* c-Si, O–Te complex (O_i–Te_Si), charge +1, spin 1/2, about Cs symmetry, nucleus: Si with 4 Si at 2.35 to 2.36 Å, 5.75 Å from the atom with the most spin, mean of 2 alike, the higher in isotropic coupling's size of 2 such: r2SCAN on HSE06 geometries (remark: probably depends on the cell's size; the isotropic part lacks core polarization) ²⁹Si a_iso -21.8 MHz, axial spin-dipolar term b of the ²⁹Si A-tensor (A∥ = a_iso + 2b) -0.42 MHz
* 4H-SiC, Be–B complex (Be_Si–B_C), 4H polytype, charge -2, spin 1/2, on the hexagonal site of Si and the quasi-cubic site of C, about Cs symmetry, nucleus: Si with 3 C at 1.89 to 1.91 Å and 1 B at 1.91 Å, 1.91 Å from the atom with the most spin: HSE06 (remark: the isotropic part lacks core polarization) ²⁹Si a_iso 22.8 MHz, axial spin-dipolar term b of the ²⁹Si A-tensor (A∥ = a_iso + 2b) 1.27 MHz
* alpha-quartz SiO2 (space group P3221), Hf on Si's site next to Mg on Si's site, charge -1, spin 1/2, about C1 symmetry, nucleus: Si with 4 O at 1.61 to 1.65 Å, 4.15 Å from the atom with the most spin: r2SCAN on HSE06 geometries (remark: HSE06, which gave the structure, may spread the hole too far; the isotropic part lacks core polarization) ²⁹Si a_iso 1.05 MHz, axial spin-dipolar term b of the ²⁹Si A-tensor (A∥ = a_iso + 2b) -0.19 MHz
* β-Si3N4, Ge–C complex (Ge_Si–C_Si), charge -1, spin 1/2, about C1 symmetry, nucleus: Si with 4 N at 1.72 to 1.75 Å, 2.75 Å from the atom with the most spin: HSE06 (remark: the isotropic part lacks core polarization) ²⁹Si a_iso -45.2 MHz, axial spin-dipolar term b of the ²⁹Si A-tensor (A∥ = a_iso + 2b) -2.22 MHz
* zinc-blende SiGe, vacancy–Sn complex (V_Si–Sn_Ge), an ordered alloy, charge +1, spin 1/2, about Cs symmetry, nucleus: Si with 4 Ge at 2.39 to 2.40 Å, 2.4 Å from the atom with the most spin, mean of 2 alike: DD-PBE0 on HSE06 geometries (remark: sensitive to the k-mesh; the isotropic part lacks core polarization) ²⁹Si a_iso -6.16 MHz, axial spin-dipolar term b of the ²⁹Si A-tensor (A∥ = a_iso + 2b) -3.92 MHz
* HfSiO4 (space group I41/amd), Ti on Hf's site next to a vacancy of Hf, charge -1, spin 1/2, about C1 symmetry, nucleus: Si with 4 O at 1.58 to 1.66 Å, 3.21 Å from the atom with the most spin: DD-PBE0 on HSE06 geometries (remark: this charge is never the stable one; the isotropic part lacks core polarization) ²⁹Si a_iso 1.01 MHz, axial spin-dipolar term b of the ²⁹Si A-tensor (A∥ = a_iso + 2b) -0.37 MHz
* orthorhombic Si2N2O (space group Cmc21), Si-site Ni, charge -2, spin 1, about C1 symmetry, nucleus: Si with 1 O at 1.65 Å and 3 N at 1.65 to 1.75 Å, 3.04 Å from the atom with the most spin: PBEsol on HSE06 geometries (remark: the isotropic part lacks core polarization) ²⁹Si a_iso 1.77 MHz, axial spin-dipolar term b of the ²⁹Si A-tensor (A∥ = a_iso + 2b) 0.53 MHz